Computed values

r2SCAN+rVV10 gives the reaction O-[C3H9Si]* + LaCp3 → O-La(C5H5)2* + [C3H9Si]C5H5 (LaCp3 = tris(cyclopentadienyl)lanthanum) at a full inhibitor layer of (dimethylamino)trimethylsilane (bound by SiMe3(NMe2) + H* → SiC3H9* + C2H7N; 2.8 per nm²), less one molecule per cell, on a-SiO2 slab with 4.1 surface OH per nm² (cell footprint 1.45 nm²) (remark: one patch of a glass that a learned potential made; the slab has a lower form) a reacting Si-C distance at the transition state of 2.45 Å, a reacting La-O distance at the transition state of 2.79 Å, a reacting Si-O distance at the transition state of 2.08 Å, a reacting La-C distance at the transition state (shortest of 5) of 2.90 Å and a reacting La-C distance at the transition state (longest of 5) of 3.07 Å.